cubic yttrium oxide, tantalum diffusing interstitially, path: the lowest for long-range travel, charge +2 by HSE06 (remark: a change of spin could lower the barrier; the supercell may bias an open shell's anisotropy; not checked against measurements) → dE_m/dε for in-plane biaxial strain, (001) plane (ε > 0 in tension, min. over orientations) -208 meV/%, strain derivative of the migration barrier for biaxial strain in the (001) plane (tensile positive), maximum over orientations 128 meV/%, minimum strain derivative of the migration barrier over orientations, uniaxial stress along [110] (tensile strain positive) -181 meV/%, highest change in migration barrier per unit tensile strain over all orientations, uniaxial stress along [110] 99 meV/%